According to HSE, CaZrN2 (R-3m) has a calculated band gap Eg of 1.40 eV.
At the HISS level, CuAgB2S2Se2 (C2) (+1.6% biaxial strain parallel to (010), zero out-of-plane strain) shows a calculated band gap Eg of 3.12 eV.
According to GGA-PBEsol, ferroelectric NaNO2 has a calculated band gap Eg of 2.39 eV. In experiments on NaNO2 (Imm2), the optical gap is 3.14 eV (single crystal, 298 K, approximate, optical absorption edge).
At the r²SCAN level, Y6AlGaSe4 (C2/m) shows a calculated band gap Eg of 0.00 eV.
According to HSE, CuTe2S (Cm) has a calculated band gap Eg of 0.00 eV.
According to HSE06+D3(BJ), InSbS3 (Cmc2_1) has a calculated band gap Eg of 1.03 eV.
According to HSE, La2Pt (I4/mcm) (lattice fixed to that of La2Ni) has a calculated band gap Eg of 0.00 eV.
At the HSE level, Ca4MgTe2S3 (Imm2) shows a calculated band gap Eg of 2.58 eV.
At the r²SCAN level, Hf2ZrZn3Al6 (C2/m) shows a calculated band gap Eg of 0.00 eV.
According to HSE, RbAsS2 (Cc) (biaxially strained by +1% in the (010) plane) has a calculated band gap Eg of 2.82 eV.
At the r2SCAN+SOC level, Ta5Mo3 (Pmm2) shows a calculated band gap Eg of 0.00 eV.
According to revM06, KRhTe2 (P-3m1) has a calculated band gap Eg of 2.16 eV.